crystal & symmetry & case & method & remark & magnetic moment [μ_B/atom] & experiment \\
\hline
CdMnTe$_{2}$ & P3m1, No. 156 & - & PBE+U & not the ground state & 1.25 & - \\
Ru$_{3}$HgC & R-3m, No. 166 & - & DFT (PBE) & - & 0.05 & - \\
SrMn$_{2}$P$_{2}$ & P-3m1, No. 164 & (11-20) surface plane, 3.8 Å film & DFT (PBEsol) & - & 1.27 & - \\
manganese titanate-II & - & - & DFT (r2SCAN) & not the ground state & 1.00 & - \\
NaCrSe$_{2}$ & - & (11-20) film, about 8 Å thick (on the ordered crystal's own axes) & PBEsol+U & - & 0.75 & - \\
MnBi (manganese bismuth) & P6$_{3}$/mmc, No. 194 & - & MS2 & - & 1.78 & saturation moment per atom 1.92 μB (NiAs type, low-temperature phase) \\
beta-manganese monoboride & - & (001) surface plane, 6.2 Å film & DFT (PBE) & - & 0.84 & - \\
CoNi & R-3m, No. 166 & (11-20) surface plane, 6.1 Å film & r²SCAN+rVV10 & - & 1.35 & - \\
ThMn2Ge2 & I4/mmm & (100) surface, 4.0 Å film & DFT (PBEsol) & - & 0.86 & - \\
VCrBr$_{3}$Cl$_{3}$ & - & sheet & MS2 & - & 0.62 & - \\
L10 CoPd & - & - & revPBE & - & 1.15 & CoPd (Fm-3m): saturation moment per atom 1.16 μB (extrapolated to 0 K and infinite field, magnetic induction) \\
FeCo$_{2}$ & P-3m1, No. 164 & (0001) surface plane, 6.2 Å film & DFT (LDA) & - & 0.00 & - \\
NiAs-type chromium monotelluride & - & (11-20) surface plane, 4.0 Å film & DFT (PBE) & - & 2.00 & - \\
LiCrSSe & R3m, No. 160 & - & DFT (r2SCAN) & - & 0.75 & - \\
L12 Fe3Pd & Pm-3m & - & revPBE & - & 2.14 & - \\
TiVO$_{4}$ & P-42$_{1}$m, No. 113 & (100) surface plane, 6.8 Å film & DFT (PBEsol) & - & 0.16 & - \\